Computed values

When Ni5CuIn4 (P4/mmm, tetragonal) is calculated with PBEsol, the density of states within about 0.2 eV of the Fermi level is 0.487 states/eV per atom.
We ran r²SCAN on Sc4Y3Te (Cmmm) and found that its volume is 30 Å³/atom.
We ran HSE06 on Ti5W4Al (P4/mmm, tetragonal) and found that its volume is 16 Å³/atom.
We ran PBEsol on Pb5Se7 (C2/m, monoclinic) and found that its density is 7.886 g/cm³, its mean distance to the nearest neighbour is 2.873 Å, its lattice constant b is 4.113 Å and its mean distance from the Pb site to its first shell of neighbours is 3.005 Å.